the rupture of the Si–Si bond in Si(SiH3)2(OH)-SiH3 (a cluster representing silicon) by hydrolysis in aqueous medium with NH3 as promoter (3 more waters included explicitly, 1 mol dm⁻³ etchant, proceeds directly with no adduct) was studied in PBE0-D3(BJ)/SMD//B3LYP-D4 (remark: this method missed its lab check), where its Gibbs energy of the reactant complex relative to the separated reactants (25 °C) equals 8.0 kJ/mol, its Gibbs energy of the first transition state relative to the separated reactants (Si-O forms, Si-Si breaks and H transfer, 25 °C) equals 60.9 kJ/mol, its Gibbs energy of the intermediate relative to the separated reactants (with the bond broken and a new group on the center, 25 °C) equals 43.0 kJ/mol, its Gibbs energy of the second transition state relative to the separated reactants (H transfer, 25 °C) equals 40.6 kJ/mol and its Gibbs energy of the product complex relative to the separated reactants (25 °C) equals -59.4 kJ/mol.
Within ωB97M-V/SMD//B3LYP-D4, OH⁻ attack on a Si(GeH3)(OH)2-GeH3 cluster representing SiGe with Si–Ge bond rupture in aqueous medium (extra explicit waters: 6, etchant: 1 M, mechanism: associative) (remark: this method missed its lab check) is found to have a Gibbs energy of the reactant complex relative to the separated reactants (25 °C) of -24.6 kJ/mol, a Gibbs energy of the first transition state relative to the separated reactants (Si-O forms and H transfer, 25 °C) of 33.0 kJ/mol, a Gibbs energy of the first intermediate relative to the separated reactants (adduct, 25 °C) of -1.1 kJ/mol, a Gibbs energy of the second transition state relative to the separated reactants (Si-Ge breaks, 25 °C) of 0.3 kJ/mol, a Gibbs energy of the second intermediate relative to the separated reactants (with the bond broken and a new group on the center, 25 °C) of -41.0 kJ/mol and a Gibbs energy of the third transition state relative to the separated reactants (H transfer, 25 °C) of -29.7 kJ/mol.
the aqueous cleavage of the Si-O bond of Si(CH3)(OH)2-OSiH3 (a cluster model of a low-k organosilicate) by HF (6 further explicit waters, etchant at 1 mol/L, associative path) was studied in r2SCAN-D4/SMD//B3LYP-D4 (remark: this method missed its lab check), where its Gibbs energy of the reactant complex relative to the separated reactants (25 °C) equals 8.9 kJ/mol, its Gibbs energy of the first transition state relative to the separated reactants (Si-F forms, 25 °C) equals 54.6 kJ/mol, its Gibbs energy of the intermediate relative to the separated reactants (adduct, 25 °C) equals 42.1 kJ/mol, its Gibbs energy of the second transition state relative to the separated reactants (Si-O breaks and H transfer, 25 °C) equals 48.3 kJ/mol and its Gibbs energy of the product complex relative to the separated reactants (25 °C) equals 8.1 kJ/mol.
the aqueous cleavage of the Sn-O bond of Sn(CH3)(OH)2-OSn(OH)2CH3 (a cluster model of a tin-oxo resist) by HCl (3 further explicit waters, etchant at 1 mol/L, its parts already together, a path on which the metal first binds the new group) was studied in r2SCAN-D4/SMD//B3LYP-D4 (remark: this method missed its lab check; includes the metal's uptake of water; the metal may hold too few waters; forms with a further bridge, which can be much lower, were left out), where its Gibbs energy of the reactant complex relative to the separated reactants (25 °C) equals -50.8 kJ/mol and its Gibbs energy of the first transition state relative to the separated reactants (Sn-Cl forms, 25 °C) equals -33.9 kJ/mol.
Within r2SCAN-D4/SMD//B3LYP-D4, F⁻-mediated splitting of Si(OH)2F-OSi(OH)3 (SiO2 model cluster) at its Si–O bond under aqueous conditions (extra explicit waters: 2, etchant: 1 M, mechanism: associative) (remark: this method missed its lab check) is found to have a Gibbs energy of the reactant complex relative to the separated reactants (25 °C) of -33.2 kJ/mol, a Gibbs energy of the first transition state relative to the separated reactants (Si-F forms, 25 °C) of -12.5 kJ/mol, a Gibbs energy of the intermediate relative to the separated reactants (adduct, 25 °C) of -30.9 kJ/mol, a Gibbs energy of the second transition state relative to the separated reactants (Si-O breaks, 25 °C) of 27.0 kJ/mol and a Gibbs energy of the product complex relative to the separated reactants (25 °C) of -24.4 kJ/mol.
Within LC-ωPBE-D3(BJ)/SMD//B3LYP-D4, In–N bond cleavage in In(NH2)2(NH3)-NHIn(NH2)2(NH3) (a cluster model of InN) by HF together with H3O⁺ in aqueous solution (explicit solvation by 3 extra waters, 1 molar etchant in preassociated form, bond from metal to entering group formed first) (remark: this method missed its lab check; includes the metal's uptake of water; the metal may hold too few waters; forms with a further bridge, which can be much lower, were left out) is found to have a Gibbs energy of the reactant complex relative to the separated reactants (25 °C) of -419.5 kJ/mol, a Gibbs energy of the first transition state relative to the separated reactants (In-F forms, 25 °C) of -389.9 kJ/mol, a Gibbs energy of the intermediate relative to the separated reactants (with the bond whole and a new group other than water on the metal, 25 °C) of -438.2 kJ/mol, a Gibbs energy of the second transition state relative to the separated reactants (In-N breaks, 25 °C) of -351.6 kJ/mol and a Gibbs energy of the product complex relative to the separated reactants (25 °C) of -431.1 kJ/mol.
Within ωB97M-V/SMD//B3LYP-D4, aqueous H3PO4 scission of the Si-O bond of SiF2-O within the cyclic cluster SiF2O(SiH2O)3, a SiO2 model (extra explicit waters: 3, etchant: 1 M, mechanism: associative) (remark: this method missed its lab check) is found to have a Gibbs energy of the reactant complex relative to the separated reactants (25 °C) of 14.6 kJ/mol, a Gibbs energy of the first transition state relative to the separated reactants (Si-O forms, 25 °C) of 19.3 kJ/mol, a Gibbs energy of the first intermediate relative to the separated reactants (adduct, 25 °C) of 16.3 kJ/mol, a Gibbs energy of the second intermediate relative to the separated reactants (adduct, 25 °C) of 52.6 kJ/mol, a Gibbs energy of the third transition state relative to the separated reactants (Si-O breaks, 25 °C) of 58.1 kJ/mol and a Gibbs energy of the product complex relative to the separated reactants (25 °C) of 37.7 kJ/mol.
Within LC-ωPBE-D3(BJ)/SMD//B3LYP-D4, the aqueous cleavage of the Si-O bond of Si(C2H5)(CH3)2-OSiH3 (a cluster model of a silylated oxide or low-k film) by water (3 further explicit waters, in pure water, direct path with no adduct) (remark: this method missed its lab check) is found to have a Gibbs energy of the reactant complex relative to the separated reactants (25 °C) of 20.2 kJ/mol, a Gibbs energy of the transition state relative to the separated reactants (Si-O forms and Si-O breaks, 25 °C) of 137.2 kJ/mol and a Gibbs energy of the product complex relative to the separated reactants (25 °C) of 29.2 kJ/mol.
Within PBE0-D3(BJ)/SMD//B3LYP-D4, F⁻-mediated splitting of AlCl2(H2O)-OAl(OH)2(H2O) (Al2O3 model cluster) at its Al–O bond under aqueous conditions (3 additional explicit water molecules, 1 M etchant, pathway in which the metal first binds the incoming group) (remark: this method missed its lab check; includes the metal's uptake of water; the metal may hold too few waters; forms with a further bridge, which can be much lower, were left out) is found to have a Gibbs energy of the reactant complex relative to the separated reactants (25 °C) of -20.7 kJ/mol, a Gibbs energy of the first transition state relative to the separated reactants (Al-F forms and H transfer, 25 °C) of 17.3 kJ/mol, a Gibbs energy of the intermediate relative to the separated reactants (with the bond whole and a new group other than water on the metal, 25 °C) of -54.9 kJ/mol, a Gibbs energy of the second transition state relative to the separated reactants (Al-O breaks, 25 °C) of -15.7 kJ/mol and a Gibbs energy of the product complex relative to the separated reactants (25 °C) of -36.8 kJ/mol.
Ge–Si bond scission in aqueous GeH(SiH3)2-SiH3, a molecular model of SiGe, by H2O with the aid of NH3 (3 more waters included explicitly, 1 mol dm⁻³ etchant, proceeds directly with no adduct) was studied in ωB97M-V/SMD//B3LYP-D4 (remark: this method missed its lab check), where its Gibbs energy of the reactant complex relative to the separated reactants (25 °C) equals 25.9 kJ/mol, its Gibbs energy of the first transition state relative to the separated reactants (Ge-O forms, Ge-Si breaks and H transfer, 25 °C) equals 178.2 kJ/mol, its Gibbs energy of the intermediate relative to the separated reactants (with the bond broken and a new group on the center, 25 °C) equals 152.8 kJ/mol, its Gibbs energy of the second transition state relative to the separated reactants (H transfer, 25 °C) equals 164.1 kJ/mol and its Gibbs energy of the product complex relative to the separated reactants (25 °C) equals 39.4 kJ/mol.
Within LC-ωPBE-D3(BJ)/SMD//B3LYP-D4, the aqueous cleavage of the Ge-O bond of Ge(OH)-OGeOH (a cluster model of GeO) by F⁻ (3 further explicit waters, etchant at 1 mol/L, associative path) (remark: this method missed its lab check) is found to have a Gibbs energy of the reactant complex relative to the separated reactants (25 °C) of 26.2 kJ/mol, a Gibbs energy of the first intermediate relative to the separated reactants (adduct, 25 °C) of 8.1 kJ/mol, a Gibbs energy of the second transition state relative to the separated reactants (2 H transfers, 25 °C) of 22.5 kJ/mol, a Gibbs energy of the second intermediate relative to the separated reactants (adduct, 25 °C) of 12.4 kJ/mol, a Gibbs energy of the third transition state relative to the separated reactants (2 H transfers, 25 °C) of 18.0 kJ/mol and a Gibbs energy of the third intermediate relative to the separated reactants (adduct, 25 °C) of 5.0 kJ/mol.
Within r2SCAN-D4/SMD//B3LYP-D4, the aqueous cleavage of the Sc-N bond of Sc(OH)F(H2O)-NHSc(OH)2(H2O) (a cluster model of ScN) by F⁻ (3 further explicit waters, etchant at 1 mol/L, a path on which the metal first binds the new group) (remark: this method missed its lab check; includes the metal's uptake of water; the metal may hold too few waters; forms with a further bridge, which can be much lower, were left out) is found to have a Gibbs energy of the reactant complex relative to the separated reactants (25 °C) of -60.8 kJ/mol, a Gibbs energy of the first transition state relative to the separated reactants (Sc-F forms, 25 °C) of -32.0 kJ/mol, a Gibbs energy of the intermediate relative to the separated reactants (with the bond whole and a new group other than water on the metal, 25 °C) of -87.6 kJ/mol, a Gibbs energy of the second transition state relative to the separated reactants (Sc-N breaks and H transfer, 25 °C) of -42.2 kJ/mol and a Gibbs energy of the product complex relative to the separated reactants (25 °C) of -148.2 kJ/mol.
the Ge–Si bond oxidation reaction between Ge(SiH3)3-SiH3 (cluster representation of SiGe) and the aqueous H2O2/HCl system (extra explicit H2O: 3, etchant: 1 M and preassociated, oxidation: single-step) was studied in r2SCAN-D4/SMD//B3LYP-D4 (remark: this method missed its lab check), where its Gibbs energy of the reactant complex relative to the separated reactants (25 °C) equals 33.8 kJ/mol, its Gibbs energy of the transition state relative to the separated reactants (Ge-O forms, Si-O forms, Ge-Si breaks, O-O breaks and H transfer, 25 °C) equals 86.2 kJ/mol and its Gibbs energy of the product complex relative to the separated reactants (25 °C) equals -390.9 kJ/mol.
Within ωB97M-V/SMD//B3LYP-D4, the aqueous cleavage of the Sc-N bond of Sc(OH)F(H2O)-NHSc(OH)2(H2O) (a cluster model of ScN) by HF with H3O⁺ (3 further explicit waters, etchant at 1 mol/L, its parts already together, a path on which the metal first binds the new group) (remark: this method missed its lab check; includes the metal's uptake of water; the metal may hold too few waters; forms with a further bridge, which can be much lower, were left out) is found to have a Gibbs energy of the reactant complex relative to the separated reactants (25 °C) of -178.7 kJ/mol, a Gibbs energy of the first transition state relative to the separated reactants (Sc-F forms, 25 °C) of -145.0 kJ/mol, a Gibbs energy of the intermediate relative to the separated reactants (with the bond whole and a new group other than water on the metal, 25 °C) of -211.3 kJ/mol, a Gibbs energy of the second transition state relative to the separated reactants (Sc-N breaks and H transfer, 25 °C) of -152.7 kJ/mol and a Gibbs energy of the product complex relative to the separated reactants (25 °C) of -267.0 kJ/mol.
Within r2SCAN-D4/SMD//B3LYP-D4, the aqueous cleavage of the Si-Si bond of SiH2(NH2)-SiH3 (a cluster model of silicon-rich nitride) by HF (3 further explicit waters, etchant at 1 mol/L, associative path) (remark: this method missed its lab check) is found to have a Gibbs energy of the reactant complex relative to the separated reactants (25 °C) of 7.8 kJ/mol, a Gibbs energy of the first transition state relative to the separated reactants (Si-F forms, 25 °C) of 16.1 kJ/mol, a Gibbs energy of the first intermediate relative to the separated reactants (adduct, 25 °C) of -38.0 kJ/mol, a Gibbs energy of the second intermediate relative to the separated reactants (adduct, 25 °C) of 6.6 kJ/mol, a Gibbs energy of the third transition state relative to the separated reactants (Si-Si breaks, 25 °C) of 43.3 kJ/mol and a Gibbs energy of the third intermediate relative to the separated reactants (with the bond broken and a new group on the center, 25 °C) of 27.3 kJ/mol.
aqueous F⁻ etching of the Si-N bond in the SiF2-NH segment of the cyclic silicon nitride model cluster SiF2NH(SiH2NH) (extra explicit waters: 3, etchant: 1 M, mechanism: associative) was studied in r2SCAN-D4/SMD//B3LYP-D4 (remark: this method missed its lab check), where its Gibbs energy of the reactant complex relative to the separated reactants (25 °C) equals 25.5 kJ/mol, its Gibbs energy of the first transition state relative to the separated reactants (Si-F forms, 25 °C) equals 27.3 kJ/mol, its Gibbs energy of the first intermediate relative to the separated reactants (adduct, 25 °C) equals -20.2 kJ/mol, its Gibbs energy of the second transition state relative to the separated reactants (H transfer, 25 °C) equals -7.5 kJ/mol, its Gibbs energy of the second intermediate relative to the separated reactants (adduct, 25 °C) equals -14.7 kJ/mol and its Gibbs energy of the third intermediate relative to the separated reactants (adduct, 25 °C) equals -15.1 kJ/mol.
Within ωB97M-V/C-PCM//B3LYP-D4, solution-phase (water) hydrolytic cleavage of Ge-H in cluster Ge(SiH3)3-H representing SiGe, under acid with H3O⁺ (3 more waters included explicitly, 1 mol dm⁻³ etchant, proceeds directly with no adduct) (remark: this method missed its lab check) is found to have a Gibbs energy of the reactant complex relative to the separated reactants (25 °C) of 44.7 kJ/mol, a Gibbs energy of the transition state relative to the separated reactants (Ge-O forms, Ge-H breaks and H transfer, 25 °C) of 152.8 kJ/mol and a Gibbs energy of the product complex relative to the separated reactants (25 °C) of 45.7 kJ/mol.
Within LC-ωPBE-D3(BJ)/SMD//B3LYP-D4, the aqueous oxidation of the Ge-Si bond of Ge(SiH3)2(OH)-SiH3 (a cluster model of SiGe) by H2O2 (3 further explicit waters, etchant at 1 mol/L, multistep oxidation) (remark: this method missed its lab check) is found to have a Gibbs energy of the reactant complex relative to the separated reactants (25 °C) of 19.8 kJ/mol, a Gibbs energy of the first intermediate relative to the separated reactants (with the bond whole, 25 °C) of 84.4 kJ/mol, a Gibbs energy of the second intermediate relative to the separated reactants (with the bond whole, 25 °C) of 72.3 kJ/mol, a Gibbs energy of the third intermediate relative to the separated reactants (with the bond broken and nothing in its place, 25 °C) of 74.6 kJ/mol, a Gibbs energy of the fourth transition state relative to the separated reactants (Ge-O forms and O-O breaks, 25 °C) of 119.3 kJ/mol and a Gibbs energy of the product complex relative to the separated reactants (25 °C) of -418.5 kJ/mol.
Si–Cl bond scission by HF2⁻(aq) in the Si(SiH3)3–Cl cluster representing a halogen-etched Si surface (extra explicit waters: 3, etchant: 1 M, mechanism: associative) was studied in r2SCAN-D4/SMD//B3LYP-D4 (remark: this method missed its lab check), where its Gibbs energy of the reactant complex relative to the separated reactants (25 °C) equals 22.4 kJ/mol, its Gibbs energy of the first transition state relative to the separated reactants (Si-F forms, 25 °C) equals 26.1 kJ/mol, its Gibbs energy of the intermediate relative to the separated reactants (adduct, 25 °C) equals -7.6 kJ/mol and its Gibbs energy of the product complex relative to the separated reactants (25 °C) equals -21.2 kJ/mol.
aqueous H2F3⁻ cleavage of the Si-O bond of Si(OH)2-O in a Si(OH)2O(SiH2O)3 ring cluster for SiO2 (extra explicit waters: 3, etchant: 1 M, mechanism: associative) was studied in ωB97M-V/SMD//B3LYP-D4 (remark: this method missed its lab check), where its Gibbs energy of the reactant complex relative to the separated reactants (25 °C) equals 17.3 kJ/mol, its Gibbs energy of the first transition state relative to the separated reactants (Si-F forms and H transfer, 25 °C) equals 36.9 kJ/mol, its Gibbs energy of the intermediate relative to the separated reactants (adduct, 25 °C) equals 33.4 kJ/mol, its Gibbs energy of the second transition state relative to the separated reactants (Si-O breaks and H transfer, 25 °C) equals 38.6 kJ/mol and its Gibbs energy of the product complex relative to the separated reactants (25 °C) equals 4.9 kJ/mol.
Within PBE0-D3(BJ)/SMD//B3LYP-D4, HF2⁻ attack on a Si(OH)2F-OSi(OH)3 cluster representing SiO2 with Si–O bond rupture in aqueous medium (extra explicit waters: 2, etchant: 1 M, mechanism: associative) (remark: this method missed its lab check) is found to have a Gibbs energy of the reactant complex relative to the separated reactants (25 °C) of -18.7 kJ/mol, a Gibbs energy of the first transition state relative to the separated reactants (Si-F forms, 25 °C) of 16.6 kJ/mol, a Gibbs energy of the intermediate relative to the separated reactants (adduct, 25 °C) of 1.4 kJ/mol, a Gibbs energy of the second transition state relative to the separated reactants (Si-O breaks and H transfer, 25 °C) of 29.4 kJ/mol and a Gibbs energy of the product complex relative to the separated reactants (25 °C) of -13.4 kJ/mol.
the Ge-Si hydrolysis step in acidic wet etching of SiGe (modeled by the GeH3-SiH3 cluster) with aqueous H3O⁺ (3 more waters included explicitly, 1 mol dm⁻³ etchant, proceeds directly with no adduct) was studied in LC-ωPBE-D3(BJ)/SMD//B3LYP-D4 (remark: this method missed its lab check), where its Gibbs energy of the reactant complex relative to the separated reactants (25 °C) equals 31.6 kJ/mol, its Gibbs energy of the transition state relative to the separated reactants (Ge-O forms, Ge-Si breaks and 2 H transfers, 25 °C) equals 209.6 kJ/mol and its Gibbs energy of the product complex relative to the separated reactants (25 °C) equals 31.6 kJ/mol.
Within r2SCAN-D4/SMD//B3LYP-D4, Al–N bond breaking in AlF2(H2O)-NHAl(OH)2(H2O) (AlN model cluster) by H2O2(aq) with its O–O bond retained (3 additional explicit water molecules, 1 M etchant, pathway in which the metal first binds the incoming group) (remark: this method missed its lab check; includes the metal's uptake of water; the metal may hold too few waters; forms with a further bridge, which can be much lower, were left out) is found to have a Gibbs energy of the reactant complex relative to the separated reactants (25 °C) of -29.8 kJ/mol, a Gibbs energy of the first transition state relative to the separated reactants (Al-O forms, 25 °C) of 1.3 kJ/mol, a Gibbs energy of the intermediate relative to the separated reactants (with the bond whole and a new group other than water on the metal, 25 °C) of -21.5 kJ/mol, a Gibbs energy of the second transition state relative to the separated reactants (Al-N breaks and H transfer, 25 °C) of 29.0 kJ/mol and a Gibbs energy of the product complex relative to the separated reactants (25 °C) of -64.8 kJ/mol.
OH⁻ attack on a Ge(SiH3)(OH)2-SiH3 cluster representing SiGe with Ge–Si bond rupture in aqueous medium (no explicit water beyond the model, etchant concentration 1 mol·L⁻¹, associative mechanism) was studied in LC-ωPBE-D3(BJ)/SMD//B3LYP-D4 (remark: this method missed its lab check; with so few waters the separated reactants lie too high, so the etchant seems too reactive), where its Gibbs energy of the reactant complex relative to the separated reactants (25 °C) equals -23.6 kJ/mol, its Gibbs energy of the first transition state relative to the separated reactants (Ge-O forms and H transfer, 25 °C) equals 8.0 kJ/mol, its Gibbs energy of the first intermediate relative to the separated reactants (adduct, 25 °C) equals -12.1 kJ/mol, its Gibbs energy of the second transition state relative to the separated reactants (Ge-Si breaks, 25 °C) equals 27.3 kJ/mol, its Gibbs energy of the second intermediate relative to the separated reactants (with the bond broken and a new group on the center, 25 °C) equals 24.0 kJ/mol and its Gibbs energy of the third transition state relative to the separated reactants (H transfer, 25 °C) equals 35.0 kJ/mol.
aqueous-phase Si–C bond cleavage by H2O in Si(OH)3-CH2Si(OH)3 (SiC or SiCO cluster model) (associative reaction in pure water with 3 more waters included explicitly) was studied in PBE0-D3(BJ)/SMD//B3LYP-D4 (remark: this method missed its lab check), where its Gibbs energy of the reactant complex relative to the separated reactants (25 °C) equals 2.1 kJ/mol, its Gibbs energy of the intermediate relative to the separated reactants (adduct, 25 °C) equals 95.4 kJ/mol, its Gibbs energy of the second transition state relative to the separated reactants (Si-C breaks and 3 H transfers, 25 °C) equals 164.0 kJ/mol and its Gibbs energy of the product complex relative to the separated reactants (25 °C) equals -75.1 kJ/mol.
the water-phase oxidation of Si-Si in the silicon model cluster SiH(SiH3)F-SiH3 by H2O2 with the F⁻ anion (3 extra explicit H2O, preassociated etchant at 1 mol/L, multistep oxidation) was studied in ωB97M-V/SMD//B3LYP-D4 (remark: this method missed its lab check), where its Gibbs energy of the reactant complex relative to the separated reactants (25 °C) equals 11.8 kJ/mol, its Gibbs energy of the intermediate relative to the separated reactants (adduct, 25 °C) equals 16.3 kJ/mol, its Gibbs energy of the second transition state relative to the separated reactants (Si-O forms, Si-Si breaks, O-O breaks and 3 H transfers, 25 °C) equals 49.6 kJ/mol and its Gibbs energy of the product complex relative to the separated reactants (25 °C) equals -537.7 kJ/mol.
the aqueous reaction of HCl with GeF3-NHGe(OH)3 (a model cluster for the oxidised surface of germanium nitride) that breaks the Ge–N bond (reactants plus 3 explicit H2O, preformed etchant complex conc. 1 M, associative mechanism) was studied in ωB97M-V/SMD//B3LYP-D4 (remark: this method missed its lab check), where its Gibbs energy of the reactant complex relative to the separated reactants (25 °C) equals 18.1 kJ/mol, its Gibbs energy of the first intermediate relative to the separated reactants (adduct, 25 °C) equals -22.1 kJ/mol, its Gibbs energy of the second transition state relative to the separated reactants (H transfer, 25 °C) equals -14.7 kJ/mol, its Gibbs energy of the second intermediate relative to the separated reactants (adduct, 25 °C) equals -26.7 kJ/mol, its Gibbs energy of the third transition state relative to the separated reactants (Ge-O forms, 25 °C) equals -19.1 kJ/mol and its Gibbs energy of the third intermediate relative to the separated reactants (adduct, 25 °C) equals -72.3 kJ/mol.
Within ωB97M-V/C-PCM//B3LYP-D4, cleavage of Hf-O in Hf(OH)3-OZr(OH)3 (cluster model for doped/mixed HfO2) by H3PO4, in water (3 additional explicit water molecules, 1 M etchant, pathway in which the metal first binds the incoming group) (remark: this method missed its lab check; includes the metal's uptake of water; the metal may hold too few waters; forms with a further bridge, which can be much lower, were left out) is found to have a Gibbs energy of the reactant complex relative to the separated reactants (25 °C) of -117.1 kJ/mol, a Gibbs energy of the first transition state relative to the separated reactants (Hf-O forms, 25 °C) of -120.7 kJ/mol, a Gibbs energy of the first intermediate relative to the separated reactants (with the bond whole and a new group other than water on the metal, 25 °C) of -184.6 kJ/mol, a Gibbs energy of the second intermediate relative to the separated reactants (with the bond whole and a new group other than water on the metal, 25 °C) of -123.2 kJ/mol, a Gibbs energy of the third transition state relative to the separated reactants (Hf-O breaks, 25 °C) of -115.2 kJ/mol and a Gibbs energy of the product complex relative to the separated reactants (25 °C) of -162.4 kJ/mol.
Within PBE0-D3(BJ)/SMD//B3LYP-D4, the aqueous cleavage of the Ti-N bond of TiF3-NHTi(OH)3 (a cluster model of the oxidised surface of a nitride of Ti) by HO2⁻ (keeping its O-O bond) (3 further explicit waters, etchant at 1 mol/L, a path on which the metal first binds the new group) (remark: this method missed its lab check; includes the metal's uptake of water; the metal may hold too few waters; forms with a further bridge, which can be much lower, were left out) is found to have a Gibbs energy of the reactant complex relative to the separated reactants (25 °C) of -117.4 kJ/mol, a Gibbs energy of the first transition state relative to the separated reactants (Ti-O forms, 25 °C) of -95.0 kJ/mol, a Gibbs energy of the first intermediate relative to the separated reactants (with the bond whole and a new group other than water on the metal, 25 °C) of -107.7 kJ/mol, a Gibbs energy of the second transition state relative to the separated reactants (H transfer, 25 °C) of -106.2 kJ/mol, a Gibbs energy of the second intermediate relative to the separated reactants (with the bond whole and a new group other than water on the metal, 25 °C) of -120.3 kJ/mol and a Gibbs energy of the third transition state relative to the separated reactants (2 H transfers, 25 °C) of -133.6 kJ/mol.
Within ωB97M-V/C-PCM//B3LYP-D4, the Zn-O cleavage step in wet etching of In, Ga, Zn or Sn oxide (e.g. IGZO or ITO) with aqueous H3PO4 (cluster model Zn(OH)(H2O)2-OZn(OH)(H2O)2) (3 additional explicit water molecules, 1 M etchant, pathway in which the metal first binds the incoming group) (remark: this method missed its lab check; includes the metal's uptake of water; the metal may hold too few waters; forms with a further bridge, which can be much lower, were left out) is found to have a Gibbs energy of the reactant complex relative to the separated reactants (25 °C) of -72.4 kJ/mol, a Gibbs energy of the first transition state relative to the separated reactants (Zn-O forms, 25 °C) of -67.7 kJ/mol, a Gibbs energy of the second transition state relative to the separated reactants (Zn-O breaks, 25 °C) of -61.1 kJ/mol and a Gibbs energy of the product complex relative to the separated reactants (25 °C) of -76.9 kJ/mol.
Within r2SCAN-D4/SMD//B3LYP-D4, Si–Si bond cleavage in the SiGe cluster model Si(OH)3-Si(GeH3)3 by F⁻ in aqueous solution (extra explicit waters: 3, etchant: 1 M, mechanism: associative) (remark: this method missed its lab check) is found to have a Gibbs energy of the reactant complex relative to the separated reactants (25 °C) of 5.0 kJ/mol, a Gibbs energy of the first transition state relative to the separated reactants (Si-F forms, 25 °C) of 38.7 kJ/mol, a Gibbs energy of the first intermediate relative to the separated reactants (adduct, 25 °C) of 21.9 kJ/mol, a Gibbs energy of the second transition state relative to the separated reactants (Si-Si breaks, 25 °C) of 31.3 kJ/mol, a Gibbs energy of the second intermediate relative to the separated reactants (with the bond broken and a new group on the center, 25 °C) of -7.9 kJ/mol and a Gibbs energy of the third transition state relative to the separated reactants (H transfer, 25 °C) of -3.4 kJ/mol.
the aqueous cleavage of the Sn-O bond of Sn(CH3)2(OH)-OSn(OH)2CH3 (a cluster model of a tin-oxo resist) by HF with H3O⁺ (3 further explicit waters, etchant at 1 mol/L, its parts already together, a path on which the metal first binds the new group) was studied in PBE0-D3(BJ)/SMD//B3LYP-D4 (remark: this method missed its lab check; includes the metal's uptake of water; the metal may hold too few waters; forms with a further bridge, which can be much lower, were left out), where its Gibbs energy of the reactant complex relative to the separated reactants (25 °C) equals -53.6 kJ/mol, its Gibbs energy of the first transition state relative to the separated reactants (Sn-F forms and H transfer, 25 °C) equals -25.7 kJ/mol, its Gibbs energy of the intermediate relative to the separated reactants (with the bond whole and a new group other than water on the metal, 25 °C) equals -65.7 kJ/mol, its Gibbs energy of the second transition state relative to the separated reactants (Sn-O forms and Sn-O breaks, 25 °C) equals -22.3 kJ/mol and its Gibbs energy of the product complex relative to the separated reactants (25 °C) equals -48.1 kJ/mol.